When Au2SrSiS3Se (space group P1) is calculated with r2SCAN meta-GGA, the hole effective mass mh* harmonically averaged over directions is 0.567 m_e, the G_Hill is 8.24 GPa, the VRH-averaged elastic modulus E is 22.37 GPa, the polycrystalline Poisson's ratio ν (Hill average) is 0.357 and the vL (polycrystal) is 2.545 km/s.

We ran GGA-PBEsol on Ca2GeSe3 (space group P-3m1) and found that its elastic-constant Debye temperature TD is 323.4 K.

We ran rVV10 on PtSnHfSe3S3 (space group P1) and found that its volume per atom is 24 Å³/atom.

We ran r2SCAN meta-GGA on InLiNa2I4 (space group I4/mmm) and found that its formation energy is -1.3 eV/atom.